{"compound": "amorphous oxide of In and Ga in the atomic ratio 1:5", "system": "Ga atom (neighbours O at 1.90, 1.92, 1.97 and 2.01 Å; nearest metal Ga at 2.90 Å; 1.92 Å from the defect) with the most spin in its sphere at an O vacancy (charge +1; the missing O was bonded to 3 Ga; nearest metals Ga at 1.7 Å, Ga at 1.9 Å, Ga at 2.2 Å, Ga at 3.4 Å and Ga at 3.5 Å)", "method": "HSE06 on r²SCAN geometries", "remark": "not checked against measurements; a learned potential made the glass; this method's Ga and In couplings were 30 to 70% too small in two measured radicals; the isotropic part lacks core polarization; this form is never the stable one in HSE06", "isotropic ⁶⁹Ga hyperfine interaction A_iso [MHz]": 1287, "⁶⁹Ga principal hyperfine coupling (smallest in magnitude) [MHz]": 1232, "principal value of A(⁶⁹Ga) with the second-largest magnitude [MHz]": 1233, "⁶⁹Ga hyperfine tensor eigenvalue of greatest magnitude [MHz]": 1397}
{"compound": "amorphous Ga-Zn oxide (Ga:Zn = 5:1)", "system": "Ga atom (neighbours O at 1.82, 1.84, 1.89 and 1.90 Å; nearest metal Ga at 2.80 Å; 6.34 Å from the defect) at an O vacancy holding one H (charge 0; as H on metal; the missing O was bonded to 2 Ga and 2 Zn; nearest metals Zn at 1.8 Å, Ga at 1.9 Å, Zn at 2.2 Å, Ga at 2.3 Å and Ga at 3.2 Å)", "method": "HSE06 on r²SCAN geometries", "remark": "not checked against measurements; a learned potential made the glass; this method's Ga and In couplings were 30 to 70% too small in two measured radicals; the isotropic part lacks core polarization; this form is never the stable one in HSE06", "isotropic ⁶⁹Ga hyperfine interaction A_iso [MHz]": 29.5, "⁶⁹Ga principal hyperfine coupling (smallest in magnitude) [MHz]": 27.3, "principal value of A(⁶⁹Ga) with the second-largest magnitude [MHz]": 27.4, "⁶⁹Ga hyperfine tensor eigenvalue of greatest magnitude [MHz]": 33.7}
{"compound": "a-InGaZnO4 (low density, 4.75 g/cc)", "system": "Ga atom (neighbours O at 1.82, 1.83 and 1.90 Å; nearest metal In at 2.99 Å; 1.85 Å from the defect) at an O vacancy (charge +1; the missing O was bonded to 1 In and 1 Ga; nearest metals Ga at 1.9 Å, In at 1.9 Å, In at 3.2 Å, Zn at 3.5 Å and Zn at 3.9 Å)", "method": "DFT-r2SCAN", "remark": "not checked against measurements; a learned potential made the glass; this method's Ga and In couplings were 30 to 70% too small in two measured radicals; the isotropic part lacks core polarization; this form is never the stable one in HSE06", "isotropic ⁶⁹Ga hyperfine interaction A_iso [MHz]": 994, "⁶⁹Ga principal hyperfine coupling (smallest in magnitude) [MHz]": 940, "principal value of A(⁶⁹Ga) with the second-largest magnitude [MHz]": 942, "⁶⁹Ga hyperfine tensor eigenvalue of greatest magnitude [MHz]": 1100}
{"compound": "amorphous InGaZnO_x (In/Ga/Zn molar ratio 1/1/2)", "system": "Ga atom (neighbours O at 1.85, 1.86, 1.87 and 1.90 Å; nearest metal Zn at 3.00 Å; 4.74 Å from the defect) at an O vacancy (charge +1; the missing O was bonded to 1 Ga and 2 Zn; nearest metals Ga at 1.8 Å, Zn at 2.0 Å, Zn at 2.4 Å, Zn at 3.5 Å and Zn at 3.7 Å)", "method": "DFT-r2SCAN", "remark": "not checked against measurements; a learned potential made the glass; this method's Ga and In couplings were 30 to 70% too small in two measured radicals; the isotropic part lacks core polarization; this form is never the stable one in HSE06", "isotropic ⁶⁹Ga hyperfine interaction A_iso [MHz]": 25.4, "⁶⁹Ga principal hyperfine coupling (smallest in magnitude) [MHz]": 23.9, "principal value of A(⁶⁹Ga) with the second-largest magnitude [MHz]": 24.1, "⁶⁹Ga hyperfine tensor eigenvalue of greatest magnitude [MHz]": 28.3}
{"compound": "amorphous InGaZnO_x (In/Ga/Zn molar ratio 1/2/1)", "system": "Ga atom (neighbours O at 1.83, 1.85, 1.85 and 1.85 Å; nearest metal In at 2.99 Å; 2.72 Å from the defect) at interstitial H (charge 0; as H on metal; nearest metals Zn at 1.9 Å, Ga at 2.7 Å, Ga at 3.0 Å, Ga at 3.2 Å and Zn at 3.4 Å)", "method": "DFT-r2SCAN", "remark": "a learned potential made the glass; the structure isn't a minimum in HSE06; this method's Ga and In couplings were 30 to 70% too small in two measured radicals; the isotropic part lacks core polarization; this form is never the stable one in HSE06", "isotropic ⁶⁹Ga hyperfine interaction A_iso [MHz]": -19.5, "⁶⁹Ga principal hyperfine coupling (smallest in magnitude) [MHz]": -17.5, "principal value of A(⁶⁹Ga) with the second-largest magnitude [MHz]": -20.0, "⁶⁹Ga hyperfine tensor eigenvalue of greatest magnitude [MHz]": -20.8}
{"compound": "amorphous Ga2O3", "system": "Ga atom (neighbours O at 1.84, 1.85 and 1.86 Å; nearest metal Ga at 2.94 Å; 1.66 Å from the defect) with the most spin in its sphere at an O vacancy (charge +1; the missing O was bonded to 3 Ga; nearest metals Ga at 1.7 Å, Ga at 1.8 Å, Ga at 2.1 Å, Ga at 3.1 Å and Ga at 3.1 Å)", "method": "DFT-r2SCAN", "remark": "not checked against measurements; a learned potential made the glass; this method's Ga and In couplings were 30 to 70% too small in two measured radicals; the isotropic part lacks core polarization; this form is never the stable one in HSE06", "isotropic ⁶⁹Ga hyperfine interaction A_iso [MHz]": 2424, "⁶⁹Ga principal hyperfine coupling (smallest in magnitude) [MHz]": 2353, "principal value of A(⁶⁹Ga) with the second-largest magnitude [MHz]": 2354, "⁶⁹Ga hyperfine tensor eigenvalue of greatest magnitude [MHz]": 2564}
{"compound": "amorphous InGaZnO_x (In/Ga/Zn molar ratio 1/3/2)", "system": "Ga atom (neighbours O at 1.87, 1.88 and 1.89 Å; H at 1.56 Å; nearest metal Ga at 2.97 Å; 1.56 Å from the defect) at an O vacancy holding two H (charge +1; as two H on metals; the missing O was bonded to 1 In, 1 Ga and 2 Zn; nearest metals Ga at 1.7 Å, Zn at 1.9 Å, Zn at 2.3 Å, In at 2.8 Å and Zn at 3.5 Å)", "method": "HSE06 on r²SCAN geometries", "remark": "a learned potential made the glass; this method's Ga and In couplings were 30 to 70% too small in two measured radicals; the isotropic part lacks core polarization; this form is never the stable one in HSE06", "isotropic ⁶⁹Ga hyperfine interaction A_iso [MHz]": 78.8, "⁶⁹Ga principal hyperfine coupling (smallest in magnitude) [MHz]": 73.7, "principal value of A(⁶⁹Ga) with the second-largest magnitude [MHz]": 75.1, "⁶⁹Ga hyperfine tensor eigenvalue of greatest magnitude [MHz]": 87.7}
{"compound": "amorphous Ga-Zn oxide (Ga:Zn = 2:1)", "system": "Ga atom (neighbours O at 1.86, 1.88, 1.93 and 1.97 Å; nearest metal Ga at 2.77 Å; 2.04 Å from the defect) at an O vacancy (charge +1; the missing O was bonded to 2 Ga and 2 Zn; nearest metals Ga at 1.8 Å, Ga at 2.0 Å, Zn at 2.5 Å, Zn at 2.5 Å and Zn at 2.8 Å)", "method": "DFT-r2SCAN", "remark": "not checked against measurements; a learned potential made the glass; this method's Ga and In couplings were 30 to 70% too small in two measured radicals; the isotropic part lacks core polarization; this form is never the stable one in HSE06", "isotropic ⁶⁹Ga hyperfine interaction A_iso [MHz]": 699, "⁶⁹Ga principal hyperfine coupling (smallest in magnitude) [MHz]": 671, "principal value of A(⁶⁹Ga) with the second-largest magnitude [MHz]": 673, "⁶⁹Ga hyperfine tensor eigenvalue of greatest magnitude [MHz]": 753}
{"compound": "amorphous oxide of In and Ga in the atomic ratio 2:1", "system": "Ga atom (neighbours O at 1.82, 1.84, 1.84 and 1.88 Å; nearest metal In at 3.05 Å; 4.82 Å from the defect) at an O vacancy (charge +1; the missing O was bonded to 2 In and 2 Ga; nearest metals Ga at 1.8 Å, Ga at 1.9 Å, In at 2.6 Å, In at 2.9 Å and Ga at 3.4 Å)", "method": "HSE06 on r²SCAN geometries", "remark": "not checked against measurements; a learned potential made the glass; this method's Ga and In couplings were 30 to 70% too small in two measured radicals; the isotropic part lacks core polarization; this form is never the stable one in HSE06", "isotropic ⁶⁹Ga hyperfine interaction A_iso [MHz]": 79.1, "⁶⁹Ga principal hyperfine coupling (smallest in magnitude) [MHz]": 75.3, "principal value of A(⁶⁹Ga) with the second-largest magnitude [MHz]": 75.8, "⁶⁹Ga hyperfine tensor eigenvalue of greatest magnitude [MHz]": 86.1}
{"compound": "amorphous oxide of In and Ga in the atomic ratio 1:2", "system": "Ga atom (neighbours O at 1.83, 1.89 and 1.95 Å; nearest metal Ga at 2.91 Å; 1.92 Å from the defect) with the most spin in its sphere at an O vacancy holding one H (charge 0; as H on metal; the missing O was bonded to 2 Ga; nearest metals Ga at 1.6 Å, Ga at 1.9 Å, Ga at 2.6 Å, In at 3.2 Å and Ga at 3.5 Å)", "method": "LAK on r²SCAN geometries", "remark": "not checked against measurements; a learned potential made the glass; it may ionize in a larger cell; the isotropic part lacks core polarization; this form is never the stable one in HSE06", "isotropic ⁶⁹Ga hyperfine interaction A_iso [MHz]": 3934, "⁶⁹Ga principal hyperfine coupling (smallest in magnitude) [MHz]": 3844, "principal value of A(⁶⁹Ga) with the second-largest magnitude [MHz]": 3845, "⁶⁹Ga hyperfine tensor eigenvalue of greatest magnitude [MHz]": 4112}
{"compound": "amorphous oxide of Ga and Zn in the atomic ratio 1:5", "system": "Ga atom (neighbours O at 1.87, 1.95 and 1.97 Å; H at 1.77 Å; nearest metal Zn at 2.71 Å; 1.63 Å from the defect) with the most spin in its sphere at an O vacancy holding one H (charge 0; as H on metal; the missing O was bonded to 1 Ga and 3 Zn; nearest metals Ga at 1.6 Å, Zn at 2.0 Å, Zn at 2.1 Å, Zn at 2.8 Å and Ga at 3.2 Å)", "method": "DFT-r2SCAN", "remark": "not checked against measurements; a learned potential made the glass; this method's Ga and In couplings were 30 to 70% too small in two measured radicals; the isotropic part lacks core polarization; this form is never the stable one in HSE06", "isotropic ⁶⁹Ga hyperfine interaction A_iso [MHz]": 1190, "⁶⁹Ga principal hyperfine coupling (smallest in magnitude) [MHz]": 1136, "principal value of A(⁶⁹Ga) with the second-largest magnitude [MHz]": 1142, "⁶⁹Ga hyperfine tensor eigenvalue of greatest magnitude [MHz]": 1293}
{"compound": "amorphous InGaZnO_x (In/Ga/Zn molar ratio 3/1/2)", "system": "Ga atom (neighbours O at 1.80, 1.81 and 1.84 Å; nearest metal Zn at 3.02 Å; 2.02 Å from the defect) at an O vacancy (charge +1; the missing O was bonded to 1 In, 1 Ga and 2 Zn; nearest metals Ga at 2.0 Å, Zn at 2.1 Å, Zn at 2.3 Å, In at 2.6 Å and Ga at 3.3 Å)", "method": "DFT-r2SCAN", "remark": "not checked against measurements; a learned potential made the glass; this method's Ga and In couplings were 30 to 70% too small in two measured radicals; the isotropic part lacks core polarization; this form is never the stable one in HSE06", "isotropic ⁶⁹Ga hyperfine interaction A_iso [MHz]": 542, "⁶⁹Ga principal hyperfine coupling (smallest in magnitude) [MHz]": 507, "principal value of A(⁶⁹Ga) with the second-largest magnitude [MHz]": 508, "⁶⁹Ga hyperfine tensor eigenvalue of greatest magnitude [MHz]": 610}
{"compound": "amorphous InGaZnO_x (In/Ga/Zn molar ratio 1/4/1)", "system": "Ga atom (neighbours O at 1.80, 1.84 and 1.87 Å; nearest metal Ga at 2.94 Å; 1.86 Å from the defect) with the most spin in its sphere at an O vacancy (charge +1; the missing O was bonded to 1 In and 2 Ga; nearest metals Ga at 1.8 Å, Ga at 1.9 Å, In at 2.2 Å, Ga at 3.0 Å and Ga at 3.2 Å)", "method": "LAK on r²SCAN geometries", "remark": "not checked against measurements; a learned potential made the glass; the isotropic part lacks core polarization; this form is never the stable one in HSE06", "isotropic ⁶⁹Ga hyperfine interaction A_iso [MHz]": 1137, "⁶⁹Ga principal hyperfine coupling (smallest in magnitude) [MHz]": 1071, "principal value of A(⁶⁹Ga) with the second-largest magnitude [MHz]": 1073, "⁶⁹Ga hyperfine tensor eigenvalue of greatest magnitude [MHz]": 1267}
{"compound": "amorphous InGaZnO_x (In/Ga/Zn molar ratio 4/2/3)", "system": "Ga atom (neighbours O at 1.82, 1.87 and 1.94 Å; nearest metal Zn at 2.88 Å; 1.89 Å from the defect) with the most spin in its sphere at an O vacancy (charge +1; the missing O was bonded to 1 In, 1 Ga and 1 Zn; nearest metals Ga at 1.9 Å, Zn at 2.3 Å, In at 2.6 Å, Zn at 3.0 Å and In at 3.5 Å)", "method": "DFT-r2SCAN", "remark": "not checked against measurements; a learned potential made the glass; it may ionize in a larger cell; this method's Ga and In couplings were 30 to 70% too small in two measured radicals; the isotropic part lacks core polarization; this form is never the stable one in HSE06", "isotropic ⁶⁹Ga hyperfine interaction A_iso [MHz]": 2804, "⁶⁹Ga principal hyperfine coupling (smallest in magnitude) [MHz]": 2726, "principal value of A(⁶⁹Ga) with the second-largest magnitude [MHz]": 2727, "⁶⁹Ga hyperfine tensor eigenvalue of greatest magnitude [MHz]": 2958}
{"compound": "amorphous In-Ga oxide (In:Ga = 1:1)", "system": "Ga atom (neighbours O at 1.81, 1.82 and 1.87 Å; nearest metal Ga at 3.12 Å; 1.87 Å from the defect) at an O vacancy (charge +1; the missing O was bonded to 1 In and 2 Ga; nearest metals Ga at 1.8 Å, Ga at 1.9 Å, In at 2.3 Å, In at 3.5 Å and Ga at 3.6 Å)", "method": "DFT-r2SCAN", "remark": "not checked against measurements; a learned potential made the glass; this method's Ga and In couplings were 30 to 70% too small in two measured radicals; the isotropic part lacks core polarization; this form is never the stable one in HSE06", "isotropic ⁶⁹Ga hyperfine interaction A_iso [MHz]": 517, "⁶⁹Ga principal hyperfine coupling (smallest in magnitude) [MHz]": 477, "principal value of A(⁶⁹Ga) with the second-largest magnitude [MHz]": 484, "⁶⁹Ga hyperfine tensor eigenvalue of greatest magnitude [MHz]": 591}
{"compound": "amorphous oxide of Ga and Zn in the atomic ratio 1:1", "system": "Ga atom (neighbours O at 1.83, 1.84 and 1.96 Å; nearest metal Zn at 3.02 Å; 1.87 Å from the defect) with the most spin in its sphere at an O vacancy (charge +1; the missing O was bonded to 2 Ga and 1 Zn; nearest metals Ga at 1.9 Å, Zn at 1.9 Å, Ga at 2.5 Å, Zn at 3.0 Å and Ga at 3.4 Å)", "method": "DFT-r2SCAN", "remark": "not checked against measurements; a learned potential made the glass; this method's Ga and In couplings were 30 to 70% too small in two measured radicals; the isotropic part lacks core polarization; this form is never the stable one in HSE06", "isotropic ⁶⁹Ga hyperfine interaction A_iso [MHz]": 1727, "⁶⁹Ga principal hyperfine coupling (smallest in magnitude) [MHz]": 1660, "principal value of A(⁶⁹Ga) with the second-largest magnitude [MHz]": 1664, "⁶⁹Ga hyperfine tensor eigenvalue of greatest magnitude [MHz]": 1858}
{"compound": "amorphous InGaZnO_x (In/Ga/Zn molar ratio 1/3/6)", "system": "Ga atom (neighbours O at 1.79, 1.82, 1.86 and 1.89 Å; nearest metal Zn at 2.78 Å; 2.76 Å from the defect) at interstitial H (charge 0; as H on metal; nearest metals Zn at 1.8 Å, Ga at 2.8 Å, Zn at 2.9 Å, Zn at 3.0 Å and Zn at 3.2 Å)", "method": "DFT-r2SCAN", "remark": "a learned potential made the glass; the structure isn't a minimum in HSE06; this method's Ga and In couplings were 30 to 70% too small in two measured radicals; the isotropic part lacks core polarization; this form is never the stable one in HSE06", "isotropic ⁶⁹Ga hyperfine interaction A_iso [MHz]": -22.0, "⁶⁹Ga principal hyperfine coupling (smallest in magnitude) [MHz]": -21.5, "principal value of A(⁶⁹Ga) with the second-largest magnitude [MHz]": -22.0, "⁶⁹Ga hyperfine tensor eigenvalue of greatest magnitude [MHz]": -22.5}
{"compound": "amorphous InGaZnO_x (In/Ga/Zn molar ratio 5/1/6)", "system": "Ga atom (neighbours O at 1.82, 1.90, 1.94 and 1.96 Å; H at 1.78 Å; nearest metal Zn at 3.11 Å; 1.78 Å from the defect) at interstitial H (charge 0; as H on metal; nearest metals Ga at 1.8 Å, Zn at 2.6 Å, Zn at 2.7 Å, Ga at 2.7 Å and In at 3.1 Å)", "method": "DFT-r2SCAN", "remark": "a learned potential made the glass; this method's Ga and In couplings were 30 to 70% too small in two measured radicals; the isotropic part lacks core polarization; this form is never the stable one in HSE06", "isotropic ⁶⁹Ga hyperfine interaction A_iso [MHz]": -145, "⁶⁹Ga principal hyperfine coupling (smallest in magnitude) [MHz]": -119, "principal value of A(⁶⁹Ga) with the second-largest magnitude [MHz]": -156, "⁶⁹Ga hyperfine tensor eigenvalue of greatest magnitude [MHz]": -161}
{"compound": "amorphous InGaZnO_x (In/Ga/Zn molar ratio 1/1/4)", "system": "Ga atom (neighbours O at 1.83, 1.83 and 1.87 Å; nearest metal Zn at 2.88 Å; 1.66 Å from the defect) with the most spin in its sphere at an O vacancy (charge +1; the missing O was bonded to 1 Ga and 2 Zn; nearest metals Ga at 1.7 Å, Zn at 1.9 Å, Zn at 2.8 Å, Ga at 3.3 Å and Zn at 3.4 Å)", "method": "DFT-r2SCAN", "remark": "not checked against measurements; a learned potential made the glass; this method's Ga and In couplings were 30 to 70% too small in two measured radicals; the isotropic part lacks core polarization; this form is never the stable one in HSE06", "isotropic ⁶⁹Ga hyperfine interaction A_iso [MHz]": 1257, "⁶⁹Ga principal hyperfine coupling (smallest in magnitude) [MHz]": 1193, "principal value of A(⁶⁹Ga) with the second-largest magnitude [MHz]": 1195, "⁶⁹Ga hyperfine tensor eigenvalue of greatest magnitude [MHz]": 1384}
{"compound": "amorphous InGaZnO_x (In/Ga/Zn molar ratio 3/2/1)", "system": "Ga atom (neighbours O at 1.82, 1.82 and 1.87 Å; nearest metal In at 3.20 Å; 1.78 Å from the defect) with the most spin in its sphere at an O vacancy (charge +1; the missing O was bonded to 1 In and 2 Ga; nearest metals Ga at 1.8 Å, Ga at 2.1 Å, In at 2.6 Å, Ga at 3.3 Å and Zn at 3.6 Å)", "method": "DFT-r2SCAN", "remark": "not checked against measurements; a learned potential made the glass; it may ionize in a larger cell; this method's Ga and In couplings were 30 to 70% too small in two measured radicals; the isotropic part lacks core polarization; this form is never the stable one in HSE06", "isotropic ⁶⁹Ga hyperfine interaction A_iso [MHz]": 1629, "⁶⁹Ga principal hyperfine coupling (smallest in magnitude) [MHz]": 1571, "principal value of A(⁶⁹Ga) with the second-largest magnitude [MHz]": 1571, "⁶⁹Ga hyperfine tensor eigenvalue of greatest magnitude [MHz]": 1746}
{"compound": "amorphous InGaZnO_x (In/Ga/Zn molar ratio 2/3/1)", "system": "Ga atom (neighbours O at 1.80, 1.87, 1.87 and 1.89 Å; nearest metal Ga at 3.11 Å; 4.17 Å from the defect) at an O vacancy (charge +1; the missing O was bonded to 2 In, 1 Ga and 1 Zn; nearest metals In at 1.9 Å, Zn at 2.2 Å, In at 2.4 Å, Ga at 2.6 Å and Ga at 3.7 Å)", "method": "LAK on r²SCAN geometries", "remark": "not checked against measurements; a learned potential made the glass; it may ionize in a larger cell; the isotropic part lacks core polarization; this form is never the stable one in HSE06", "isotropic ⁶⁹Ga hyperfine interaction A_iso [MHz]": 81.3, "⁶⁹Ga principal hyperfine coupling (smallest in magnitude) [MHz]": 78.3, "principal value of A(⁶⁹Ga) with the second-largest magnitude [MHz]": 78.7, "⁶⁹Ga hyperfine tensor eigenvalue of greatest magnitude [MHz]": 87.1}